Simulation summary

Cu(111)–Rh(111) junction of two fcc metals, layers listed bottom to top, 16:13 commensurate supercell, up to 2.2% strain, close-packed directions misaligned by 14° between successive crystals / DFT-r2SCAN (remark: this method missed its lab check; an idealized interface; it has moments that may be an artifact) / work of adhesion (between the lower Cu and the upper Rh) 3.35 J/m²
ZrO₂ (polar orthorhombic, No. 29) doped with La and Ta on 6.25% and 6.25% of the cation sites respectively, (001) film, biaxial strain ε = -2%, one quasi-random cation arrangement in a Zr₂₈La₂Ta₂O₆₄ cell / DFT-r2SCAN (remark: not checked against measurements) / calculated band gap (counting any defect levels) 4.09 eV
beta-Sr₂GeN₂, r²SCAN geometry, a < b < c setting / HSE06 + Boltzmann transport with a constant mean free path (remark: the same calculation in r2SCAN missed its lab check; its Fermi surface is small, so slight doping could change this greatly; this method found a gap on its coarse mesh, which may be false; the mean Hall coefficient's sign depends on the scattering that is assumed; so anisotropic that a polycrystal's value can lie far from the mean) / apparent carrier density from the size of the mean Hall coefficient at 295 K 0.0645 ×10²² cm⁻³ / Hall mobility at 295 K per nm of mean free path 1.44 cm²/(V s)
gas-phase dissociative electron attachment e⁻ + TeH(vinyl) → Te(vinyl)⁻ + H / CCSD(T)//ωB97X-D3(BJ) (remark: not checked against measurements) / thermochemical threshold energy at 0 K 0.71 eV